DFT results

Ca4AgAuO6 (C2/m, monoclinic), 1/1 superlattice by r2SCAN → cell volume per atom 13.7 Å³/atom
ScSbIn2O6 (R3, rhombohedral), 1/1 superlattice by mBJ (remark: doubtful) → electron band mass 3.07 m0
Fe2Pt2NiAuCu2 (P-4m2, tetragonal), 2/2 superlattice by LDA → cell volume per atom 12.7 Å³/atom
MoTeSeF (P2/m, monoclinic), 1/1 superlattice by r2SCAN (remark: doubtful: the cells may differ in a second way, such as a distortion that only some of them made, so their differences needn't come from the stated change) → ΔHf -0.70 eV atom⁻¹
Ca2PtRhSi2 (P2_1/m, monoclinic), 2/2 superlattice by SG4 → ΔHf -0.84 eV atom⁻¹
AlGaN2 (R3m), 2 + 2 superlattice by PBEsol → bulk elastic modulus 195 GPa
ordered CaMg0.75Cd0.25 (Im-3m, cubic) by PBEsol → density of electronic states g(E) within roughly 0.4 eV on either side of the Fermi level 0.816 states/eV per atom
GaInSeS (P3m1) by HSE06+D3 → ρ 4.721 g/cm³, average distance from each atom to its closest neighbor 2.491 Å, cell length a 3.820 Å, cell length c 8.227 Å, average distance from In to its 4 nearest neighbors 2.535 Å